Simulation summary

r2SCAN meta-GGA gives the Mössbauer hyperfine parameters of 193Ir in HfIrSc₂ (space group Cmcm) a quadrupole splitting (Ir) of 5.19 mm/s, a field gradient Vzz (Ir) of 33.4 ×10²¹ V/m² and a field gradient's asymmetry (Ir) of 0.19.
r2SCAN meta-GGA gives Au₃C₆Cs₂N₆Na (space group P6₃/mmc) a field gradient Vzz (C) of -6.01 ×10²¹ V/m².
r²SCAN+rVV10 gives Sr₂In₂O₅(100) on a CdSiAs₂(101) substrate a work of separation of 1.02 J/m² and an interface dipole of -1.13 eV.
r²SCAN+SOC gives n-type carriers in CdO (space group P3m1) (remark: The undoped crystal's own electrons and holes change the coefficient by 10 μV/K or more up to 10¹⁸ per cm³ at 300 K, up to 10¹⁸ at 600 K and up to 10¹⁹ at 900 K, and the second set's often at heavier doping and lower temperature too. Those values hang on the gap, and on giving electrons and holes the same relaxation time. r2SCAN usually makes a gap too narrow. HSE06 gives these bands a gap of 1.04 eV) a highest power factor over relaxation time (with a coefficient of at least 100 microvolt per K, 900 K) of 5.0 ×10¹⁰ W/(m K² s).
r2SCAN meta-GGA predicts that VMoRhIr (space group Pmmm) has a field gradient's asymmetry (Mo) of 0.56.
r²SCAN with HSE06 band edges predicts that the Oᵢ defect in MoO₆W (space group Amm2) has a transition level above valence band (+4/+3) of 0.30 eV.
r²SCAN+rVV10 gives AuNaTe₃Th (space group Cmcm) a field gradient Vzz (Au) of -4.64 ×10²¹ V/m² and a field gradient's asymmetry (Au) of 0.45.
HSE06 hybrid DFT gives Ag₂Cs₃F₉La (space group P3̄m1) a computed band gap of 0.38 eV.